DFT results

1. gas-phase dissociative electron attachment e⁻ + SnMe3(OAc) → SnMe2(OAc)⁻ (rearranged) + CH3: r2SCAN-D4//ωB97X-D3(BJ) (remark: not checked against measurements) thermochemical reaction threshold ΔE(0 K) 0.56 eV
2. the gas-phase dissociative ionization e⁻ + AlBrI2 → AlBrI⁺ + I + 2 e⁻: PBE0-D3(BJ)//ωB97X-D3(BJ) (remark: not checked against measurements) thermochemical reaction threshold ΔE(0 K) 10.76 eV